La5Mg [P-62m]; r2SCAN (remark: metallic, and in good metals electrons carry most of the heat); bulk modulus divided by modulus of rigidity: 2.05; longitudinal wave speed c_L: 2.73 km s⁻¹; shear sound velocity: 1.48 km s⁻¹; Debye-averaged speed of sound: 1.65 km s⁻¹; Θ_D: 151 K; glass limit of κ_lat: 0.30 W/m·K
Rb4SnO4 [#2]; r2SCAN; bulk modulus divided by modulus of rigidity: 2.68; longitudinal wave speed c_L: 3.44 km s⁻¹; shear sound velocity: 1.72 km s⁻¹; Debye-averaged speed of sound: 1.93 km s⁻¹; Θ_D: 203 K; glass limit of κ_lat: 0.48 W/m·K
Cu3(P2O7)2 [#2]; r2SCAN; bulk modulus divided by modulus of rigidity: 1.24; longitudinal wave speed c_L: 4.76 km s⁻¹; shear sound velocity: 2.97 km s⁻¹; Debye-averaged speed of sound: 3.27 km s⁻¹; Θ_D: 431 K; glass limit of κ_lat: 1.2 W/m·K
AlCr2S4 [Fd-3m]; r2SCAN (remark: metallic, and in good metals electrons carry most of the heat); bulk modulus divided by modulus of rigidity: 2.37; longitudinal wave speed c_L: 6.38 km s⁻¹; shear sound velocity: 3.31 km s⁻¹; Debye-averaged speed of sound: 3.71 km s⁻¹; Θ_D: 421 K; glass limit of κ_lat: 1.1 W/m·K
Pt3ZnAl2 [#123]; r2SCAN (remark: metallic, and in good metals electrons carry most of the heat); bulk modulus divided by modulus of rigidity: 3.42; longitudinal wave speed c_L: 4.51 km s⁻¹; shear sound velocity: 2.07 km s⁻¹; Debye-averaged speed of sound: 2.33 km s⁻¹; Θ_D: 286 K; glass limit of κ_lat: 0.82 W/m·K
Hf4SnC2P [#187]; r2SCAN (remark: metallic, and in good metals electrons carry most of the heat); bulk modulus divided by modulus of rigidity: 1.43; longitudinal wave speed c_L: 5.32 km s⁻¹; shear sound velocity: 3.20 km s⁻¹; Debye-averaged speed of sound: 3.54 km s⁻¹; Θ_D: 416 K; glass limit of κ_lat: 1.0 W/m·K
Cs3Tb2Br9 [R-3c]; r2SCAN+rVV10; bulk modulus divided by modulus of rigidity: 2.07; longitudinal wave speed c_L: 2.38 km s⁻¹; shear sound velocity: 1.29 km s⁻¹; Debye-averaged speed of sound: 1.44 km s⁻¹; Θ_D: 130 K; glass limit of κ_lat: 0.25 W/m·K
Ba3LaAg4 [#6]; r2SCAN (remark: metallic, and in good metals electrons carry most of the heat); bulk modulus divided by modulus of rigidity: 2.88; longitudinal wave speed c_L: 2.59 km s⁻¹; shear sound velocity: 1.26 km s⁻¹; Debye-averaged speed of sound: 1.42 km s⁻¹; Θ_D: 130 K; glass limit of κ_lat: 0.27 W/m·K
Ti2Fe2RhIrAl2 [#115]; r2SCAN; bulk modulus divided by modulus of rigidity: 1.58; longitudinal wave speed c_L: 6.79 km s⁻¹; shear sound velocity: 3.97 km s⁻¹; Debye-averaged speed of sound: 4.41 km s⁻¹; Θ_D: 557 K; glass limit of κ_lat: 1.5 W/m·K
PbFCl-type BaIF; r2SCAN+rVV10; bulk modulus divided by modulus of rigidity: 1.90; longitudinal wave speed c_L: 3.30 km s⁻¹; shear sound velocity: 1.83 km s⁻¹; Debye-averaged speed of sound: 2.04 km s⁻¹; Θ_D: 199 K; glass limit of κ_lat: 0.42 W/m·K
Pd3Ga2S2 [#166]; r2SCAN (remark: metallic, and in good metals electrons carry most of the heat); bulk modulus divided by modulus of rigidity: 2.99; longitudinal wave speed c_L: 4.11 km s⁻¹; shear sound velocity: 1.98 km s⁻¹; Debye-averaged speed of sound: 2.22 km s⁻¹; Θ_D: 257 K; glass limit of κ_lat: 0.68 W/m·K
Sr2AlSiP [#11]; r2SCAN+rVV10; bulk modulus divided by modulus of rigidity: 1.69; longitudinal wave speed c_L: 4.83 km s⁻¹; shear sound velocity: 2.78 km s⁻¹; Debye-averaged speed of sound: 3.09 km s⁻¹; Θ_D: 302 K; glass limit of κ_lat: 0.62 W/m·K